Calculated properties

At the PET-OMat-S (machine-learned potential) level, NiPdPt₂Si₄ in Pm shows a bulk modulus of 161 GPa.

At the PBE level, AuCu3OS in R3m (on the lattice of AgCu3OS) shows a bulk modulus of 56 GPa.